At the r²SCAN+rVV10 level, the etch step (*O)SiF3 + HF(g) → *OH + SiF4(g) (HF breaking the last Si-O back bond, with a neighbouring group of the surface as the proton's relay; once the site has reacted with 2 HF; the site also has a dative bond to *NH2) on amorphous Si₂N₂O with NH₂, OH and NH surface densities of 1.7, 3.4 and 3.4 nm⁻², respectively (at the Si initially bonded to F at 1.64, 1.64 and 1.67 Å, N at 1.74 Å and O at 1.77 Å, breaking its 1.77 Å bond, 1.18 nm² cell) (remark: one patch of a glass that a learned potential made; one site of one small amorphous model; other bonds change too; the reference surface relaxed to a lower form; the surface is metastable, as it has a lower form) shows a zero-point correction to the activation barrier (from the adsorbed state) of 0.00 eV and a zero-point correction to the transition-state energy (relative to the separated reactants) of 0.07 eV.